First-principles data

compound & space group & system & functional & remark & highest Γ-point phonon frequency [cm⁻¹] \\
\hline
RbClF2 & R-3m & - & r2SCAN meta-GGA & without LO-TO splitting & 457 \\
Ca₂Sc₂O₅ & No. 123 & - & BLYP & without LO-TO splitting & 750 \\
As₄S₅ & No. 11 & - & rVV10 & without LO-TO splitting & 348 \\
NbMoN & No. 129 & (001) in-plane biaxial strain of -2% & DFT (PBEsol) & without LO-TO splitting & 573 \\
Al₄PAsSb₂ & No. 25 & - & DFT (PBEsol) & without LO-TO splitting & 391 \\
Hf4PdGa & I422 & - & PET-MAD-S 1.6 (machine-learned potential) & without LO-TO splitting & 241 \\
SnGe₅Si₂ & No. 35 & (001) in-plane biaxial strain of +3% & GFN1-xTB (tight binding) & without LO-TO splitting & 320 \\
InAl₃P₃As & No. 6 & - & MACE-MPA-0 (machine-learned potential) & without LO-TO splitting & 415 \\
ZrAs₂O₆F₂ & No. 164 & P = 8 GPa & HSE06+D3 & without LO-TO splitting & 1075 \\
TaNi₅ & No. 65 & (001) in-plane biaxial strain of -0.75% & EAM (force field) & without LO-TO splitting & 304 \\
Na₂HgSiTe₄ & No. 121 & - & DFT (PBEsol) & without LO-TO splitting & 366 \\
GeSb₂S₂Te₂ & No. 160 & - & optB88-vdW & without LO-TO splitting & 237 \\